monoclinic Mg₄Pt₂Ag₅Pd (Cm) | SCAN+rVV10 (remark: doubtful: it includes the strain energy of another functional's geometry) | energy of mixing from Mg2PtPd3 and Mg2PtAg3 in the Cmmm structure: -6.173 meV/atom
Mg2PtAg2Pd (Pm) | MACE-MPA-0 (machine-learned potential) | energy of mixing from Mg2PtPd3 and Mg2PtAg3 in the Cmmm structure: -9.319 meV/atom